First-principles data

Task: estimate the r2SCAN+rVV10 result for the etch step H2O2(g) → H2O (near the surface, with no covalent bond to it) + O (on the site's own Si and its neighbour Si), with the surface's Si-Si parted (the first reaction of H2O2 near the Si-O back bond of (*O)(*Si)(*SiH)SiH; O inserted in one of its back bonds) on Si(100)-(2×1), with one H on each dimer atom (1.18 nm² cell) (remark: not checked against measurements).
Answer: reactant adsorption energy (negative if bound) -0.38 eV and reaction energy ΔEr (product relative to isolated reactants) -5.82 eV